Ga5P2As3 (Imm2), -1% uniaxial strain along [010] by GGA-PBEsol -> distance from gallium to the furthest atom in its first coordination sphere 2.441 Å, mean transverse normal strain 0.224 %
TaB$_2$ (tantalum diboride) (P6$_3$/mmc) by r2SCAN+rVV10 -> lowest optical phonon frequency at Γ (imaginary shown as negative) 93.67 cm^-1
rock salt zirconium mononitride by GGA-PBE -> density of electronic states g(E) within roughly 0.2 eV on either side of the Fermi level 0.333 states/eV per atom, average Fermi velocity 10.26 10⁵ m/s, G$_{Hill}$ 152.5 GPa, E$_{VRH}$ 381.0 GPa, elastic modulus C$_{11}$ 537.6 GPa, elastic modulus C$_{12}$ 111.5 GPa; vs measured: shear modulus 159 GPa (NaCl type), Young's modulus 510 GPa (fcc), C11 471 GPa (rock salt), C12 88 GPa (rock salt)
GeSi5N8 (I-4), +1.6% biaxial strain in the (001) plane by GGA-PBE -> out-of-plane strain ε$_⊥$ for the (001) orientation -1.656 %
CdSiO$_3$ (cadmium metasilicate) (C2/m), -1.5% biaxial strain in the (100) plane by GGA-PBE -> cell length a 14.26 Å, length of lattice vector b 2.950 Å, cell parameter along the c axis 5.978 Å, volumetric mass density 4.998 g/cm³, avg. NN distance r$_{NN}$ 1.750 Å, shortest Cd–neighbor distance in the first coordination shell 2.181 Å; vs measured: unstrained CdSiO3 (rhombic): density 4.93 g/cm³
In$_2$SnTe$_4$, two-dimensional crystal by LDA -> avg. NN distance r$_{NN}$ 2.933 Å, out-of-plane distance between the outermost atoms 10.51 Å, cell length a 4.230 Å, average distance from the In site to its 6 nearest neighbors 2.989 Å
ordered W$_{0.5}$Mo$_{0.5}$O$_3$ (Amm2), +2% biaxial strain in the (001) plane, other dimensions held by r²SCAN -> strain energy 12.29 meV/atom, average in-plane stress (σ$_{xx}$ + σ$_{yy}$)/2 (tensile > 0) 6.701 GPa
InAlSb2 (Cm), +2% uniaxial strain along [001] by GGA-PBEsol -> cell length a 16.52 Å, length of lattice vector b 4.455 Å, cell parameter along the c axis 10.88 Å, volumetric mass density 4.990 g/cm³, avg. NN distance r$_{NN}$ 2.713 Å, shortest Sb–neighbor distance in the first coordination shell 2.650 Å
Ag$_3$Al (Pm$\bar{3}$m) by r2SCAN+rVV10 -> density of electronic states g(E) within roughly 0.2 eV on either side of the Fermi level 0.286 states/eV per atom, average Fermi velocity 12.46 10⁵ m/s
Cu2CdZnO4 (P4/mmm) by GGA-PBEsol -> B$_0$ 175 GPa
wurtzite AlSb (P63mc) by GGA-PBEsol (remark: doubtful) -> low-frequency dielectric constant 13.0; vs measured: AlSb (zincblende, F-43m): static permittivity 11
ordered Mg$_{0.5}$Zn$_{0.5}$O (Cm), +1% biaxial strain in the (010) plane by SevenNet-0 (machine-learned potential) -> strain energy 1.348 meV/atom, average in-plane stress (σ$_{xx}$ + σ$_{yy}$)/2 (tensile > 0) 1.766 GPa
ZnTe (zinc telluride) (F$\bar{4}$3m), +2% biaxial strain in the (001) plane, other dimensions held by GGA-PBE (remark: doubtful) -> mean clamped-ion dielectric constant 9.435, zero-frequency electronic refractive index (directional average) 3.072; vs measured: ZnTe (F-43m): refractive index 3.1 (300 K, near the band gap, on its long-wavelength side); unstrained ZnTe (F-43m): electronic permittivity 7.28 (300 K)
MoCrGe2S2 (P2/m), -3% biaxial strain in the (001) plane by GGA-PBEsol -> net spin moment 0.00 μ_B/atom
Co3Pd3In2Sb2 (Pmm2) by PET-OMat-S (machine-learned potential) -> heat of formation -0.11 eV/atom
Al$_2$FeMnPt$_4$ (R$\bar{3}$m) by GGA-PBE -> net spin moment 0.92 μ_B/atom